Formula  Space group  System  Method  Remark  Result
ZrTiSe₄  P-3m1  -  r²SCAN+rVV10  doubtful: it includes the strain energy of another functional's geometry  formation energy -1.41 eV/atom
chromium disulfide  I-42d  -  PBE  -  volume 24.6 Å³/atom
SnPbGe₂P₂As₂  Cm  1/1 superlattice  PBEsol  -  formation energy 0.04 eV/atom
Sb₂FeGaO₆  R3  -  HSE03  not the ground state  theoretical band gap 2.60 eV
Si₆GeCSn₄  Pc  2/2 superlattice  MACE-MPA-0 (machine-learned potential)  -  formation energy 0.19 eV/atom
Ti₂Pt₂GeSi  P-4m2  -  revTPSS  -  volume 17.0 Å³/atom
In2AlGaN4  Pm  2 + 2 superlattice  PBEsol  -  volume 13.0 Å³/atom
InSe  -  sheet, two layers, turned 180°, Se over a hollow  PBE+D3(BJ)  -  lattice constant a 4.028 Å; mean distance to the nearest neighbour 2.660 Å; height between the outermost atoms 13.63 Å; spacing of the two layers' centres 8.255 Å
FeCoPtNi  Pmmm  -  PBE  -  density of states within about 0.4 eV of the Fermi level 0.826 states/eV per atom; spin polarisation near the Fermi level -46.35 %; largest spin moment on one atom 2.916 μB
TiSeS  P-3m1  4/4 superlattice  rev-vdW-DF2  doubtful  density of states within about 0.4 eV of the Fermi level 0.282 states/eV per atom
CaIn₂  Fd-3m  -  r²SCAN  -  formation energy -0.46 eV/atom
BaSrZr2O6  P4/mmm  -  PBE  -  volume 14.9 Å³/atom
AlInMnNi  P4mm  3/3 superlattice  PBE  -  density 7.264 g/cm³; mean distance to the nearest neighbour 2.631 Å; lattice constant a 2.930 Å; lattice constant c 20.40 Å; mean distance from Al to its 13 nearest neighbours 2.704 Å; mean distance from In to its 13 nearest neighbours 2.897 Å
CoIrAl₂  P4/mmm  -  PBEsol  -  magnetic moment 0.03 μB/atom
antiperovskite ZnCCo₃  -  -  PBE  -  theoretical band gap 0.00 eV
MgCdO₂  P-4m2  -  HSE06  -  theoretical band gap 2.51 eV